La3RhAl3Sn2 [P31m]; DFT-PBEsol; DOS within ~0.4 eV of EF 0.486 states/eV per atom
YScZnIn [P4_2/mmc]; hybrid DFT (HSE06); DOS within ~0.4 eV of EF 0.521 states/eV per atom; VRH shear modulus G 37.28 GPa; Young's modulus E in the Hill approximation 94.45 GPa; stiffness matrix element C11 136.1 GPa; stiffness matrix element C12 10.02 GPa; stiffness matrix element C13 57.41 GPa
YSc4Hf [Amm2]; DFT-PBEsol; DOS within ~0.4 eV of EF 1.497 states/eV per atom
La3Rh7Au2 [C2/m], La_{Au}^0 center, 36-atom simulation cell; DFT (r2SCAN); DOS within ~0.4 eV of EF 0.649 states/eV per atom
La6Au3Cd2Cu10Sn9 [C2], middle dopant pair; r²SCAN+SOC; DOS within ~0.4 eV of EF 0.402 states/eV per atom
Zr2InN [P6_3/mmc], P_{N} center, x_P = 12.5%; hybrid DFT (HSE06); DOS within ~0.4 eV of EF 0.335 states/eV per atom
Ti2NbSn [P4/mmm]; rVV10; DOS within ~0.4 eV of EF 0.904 states/eV per atom
Nb2Al3 [Fdd2], Zn_{Al} center (10-fold site), on 1 of 18 sublattice sites; AM05; DOS within ~0.4 eV of EF 0.519 states/eV per atom
Mg2NiAl3 [P63/mmc], neutral Al vacancy, 36-atom cell; DFT-PBEsol; DOS within ~0.4 eV of EF 0.342 states/eV per atom
Mn6Co5Pt [Immm]; hybrid DFT (HSE06); DOS within ~0.4 eV of EF 0.570 states/eV per atom; near-EF spin polarization -56.20 %; maximum atom-resolved spin moment 3.724 Bohr magnetons
Al8C3N4 [R-3m], Br_{N} center (site 2 of 2), x_Br = 25%; DFT-PBEsol; DOS within ~0.4 eV of EF 0.120 states/eV per atom
Sr3Rh8B6 [Fmmm], C_{B} center (5-fold site), on 1 of 12 sublattice sites; hybrid DFT (HSE06); DOS within ~0.4 eV of EF 0.187 states/eV per atom